First-principles data

| Crystal | Case | Method | Remark | Distance from the attacked P to the double bond's O [Å] | P(attacked)–F(molecule) distance [Å] | Distance between the F of the molecule and the transferred H [Å] | Distance from the double bond's O to the transferred H [Å] |
|---|---|---|---|---|---|---|---|
| Si$_{28}$B$_{6}$P$_{4}$O$_{75}$ model of BPSG with three B and two P for every 14 Si | reaction P=O + HF → P(F)-OH of one molecule with one P=O bond, at one 1.45 Å bond picked as typical, with the attacked P bonded to O at 1.45, O at 1.57, O at 1.57 and O at 1.58 Å, and the double bond's O to P at 1.45 Å, the 1st of 2 such, with the molecule beside it, before it reacts | r2SCAN+rVV10 | the glass is a bond-switching model | 1.47 | 3.14 | 0.97 | 1.60 |
| phosphosilicate glass with one P to eight Si (modelled as Si32P4O74) | reaction P=O + HF → P(F)-OH of one molecule with one P=O bond, at one 1.45 Å bond picked for a low product, with the attacked P bonded to 4 O, and the double bond's O to 1 P, in the product | r2SCAN+rVV10 | the glass is a bond-switching model | 1.59 | 1.66 | 2.09 | 0.97 |